Calculated properties

We ran GGA-PBE on a (110)-oriented zinc-blende BP surface (space group F-43m, no. 216) (8.0 Å slab) and found that its surface energy σ is 1.96 J/m². When Al₂SeS (space group P6₃mc, no. 186) is calculated with MACE-MPA-0+D3(BJ) (machine-learned potential), the mean atomic volume is 23.3 Å³/atom. When Ni substituting for Li in LiC6 (space group P6/mmm) (under -3% of biaxial strain in the (0001) plane, 1 in 6) is calculated with GGA-PBEsol, the D(E) averaged from about 0.4 eV below to about 0.4 eV above EF is 0.152 states/eV per atom. When the (001) surface of rock-salt MnO (space group Fm-3m) (6.7 Å film) is calculated with DFT-LDA (remark: not the ground state; doubtful: it includes the strain energy of another functional's geometry), the surface energy σ is 1.07 J/m². We ran vdW-DF2 on a (100)-oriented BaSeO₄ surface (space group Pnma, no. 62) (13.7 Å slab) and found that its valence band maximum below the vacuum level is 5.76 eV. We ran GGA-PBEsol on the (0001) surface of SnO2 (space group P3121) (12.5 Å film) and found that its surface energy σ is 0.35 J/m². We ran GGA-PBEsol on ScInGa₂O₆ (space group Cm, no. 8) and found that its average electron effective mass is 0.29 m_e. When CdZn₂S₂Se (space group Imm2, no. 44) is calculated with AM05 (remark: doubtful: it includes the strain energy of another functional's geometry), the ΔHf is -0.60 eV atom⁻¹. When the point defect In_{Zn} in MgZnSnGeO₆ (space group R3, no. 146) (1/4 substitution) is calculated with GGA-PBEsol, the unit-cell edge length a is 5.199 Å, the lattice parameter c is 14.02 Å, the average nearest-neighbor distance at the 3-coordinate dopant site is 2.103 Å and the relative change in mean atomic volume is 2.863 %. We ran PBE0@PBE on the (11-20) surface of CuPt-ordered In2PAs (space group R3m) (4.2 Å film) and found that its calculated band gap Eg is 2.95 eV. We ran SCAN on P substituting for S in Ga2SeS (space group P63mc) (under -1.5% of biaxial strain in the (0001) plane, 1 in 8) (remark: doubtful: it includes the strain energy of another functional's geometry) and found that its substitution energy is 2.00 eV. We ran r²SCAN on a (001)-oriented Zn₂C surface (space group P4₂/mnm, no. 136) (8.2 Å slab) and found that its D(E) averaged from about 0.2 eV below to about 0.2 eV above EF is 0.205 states/eV per atom. We ran GGA-PBEsol on HfWTe₈ (space group P422, no. 89) (remark: without LO-TO splitting) and found that its ω_max(Γ) is 180 cm-1. When the point defect Oᵢ× in PbZr₃O₄F₆ (space group Fm-3m, no. 225) (28-atom supercell, elemental reference states) is calculated with GGA-PBEsol, the energy of formation is 3.16 eV. When a (110)-oriented IrRhAl₂ surface (space group P4/mmm, no. 123) (6.3 Å slab) is calculated with PET-MAD-S 1.6 (machine-learned potential), the surface energy σ is 2.20 J/m². When a sheet of Hf₂ZrSeS₅ is calculated with GGA-PBEsol, the average in-plane Young's modulus of the sheet is 76.28 N/m. We ran revTPSS on the point defect Sb_{Te} in K₂MnTe₂ (space group Ibam, no. 72) (25% Sb substitution) and found that its net spin magnetic moment per cell is 9 μ_B and its maximum spin magnetic moment on a single atom is 4.057 μ_B. When Zn substituting for Li in LiAg3 (space group P63/mmc) (under +3% of biaxial strain in the (0001) plane, 25% Zn) is calculated with revPBE+D3(BJ) (remark: doubtful), the D(E) averaged from about 0.4 eV below to about 0.4 eV above EF is 0.254 states/eV per atom. When the (10-10) surface of KTlCl2 (space group P-3m1) (15.0 Å film) is calculated with PET-OMAD-S (machine-learned potential), the surface energy σ is 0.15 J/m². When a sheet of TlGaSeTe (space group R3m, no. 160) (number of layers: 2) is calculated with PBE+D3(BJ), the cleavage energy is 0.33 J/m². We ran WC on Zr₄NbN₅ (space group C2/m, no. 12) (remark: doubtful: it includes the strain energy of another functional's geometry) and found that its ΔHf is -2.04 eV atom⁻¹. We ran GGA-PBEsol on a (110)-oriented V₂CrFe surface (space group P4/mmm, no. 123) (6.0 Å slab) (remark: doubtful) and found that its D(E) averaged from about 0.2 eV below to about 0.2 eV above EF is 1.345 states/eV per atom. We ran GGA-PBE on In₄AsN₃ (space group P-43m, no. 215) and found that its unit-cell edge length a is 5.335 Å. We ran r²SCAN on the (100) surface of Sc3Ga2N5 (space group C2/m) (4.5 Å film) and found that its work function Φ is 3.64 eV.